First-principles data

1. CuS₂Y [P3m1]: PBEsol static dielectric constant 15.2
2. Hg₃Mg₃S₄Se₂ [Cm]: PBEsol (remark: doubtful) static dielectric constant 12.0
3. Ge₃In₄O₁₄Si [R3̄m]: PBEsol static dielectric constant 22.8
4. CsInO₈W₂ [P3̄m1], (101̄0) plane strained biaxially by -3%, remaining dimensions unchanged: r²SCAN static dielectric constant 5.3
5. BaC₄Mg₃N₈ [R3̄m]: PBEsol static dielectric constant 11.8
6. ordered Cd₀.₂₅Mg₀.₇₅Te [Pmm2]: r²SCAN static dielectric constant 8.0
7. LiYTe2 [P-3m1]: SG4 static dielectric constant 19.9
8. LiNbO3-type ZnTiO3 [R3c], -3% biaxial strain in the (0001) plane: r²SCAN static dielectric constant 27.5 [expt.: unstrained ZnTiO3 (R-3): static permittivity 19 (microwave dielectric resonator)]
9. Be₃Se₄Zn [P4̄3m]: r2SCAN+D3(BJ) static dielectric constant 8.0
10. Cl₆Cs₂LiSc [P3̄m1], cell parameters taken from Cs₂LiAlCl₆: PBEsol static dielectric constant 7.9
11. La₃NOS₂ [C2/m], strained +0.75% in shear between [100] and [010]: PBEsol static dielectric constant 18.2
12. ordered Hg₀.₂₅Mg₀.₇₅Se [Amm2]: LDA (remark: doubtful) static dielectric constant 9.7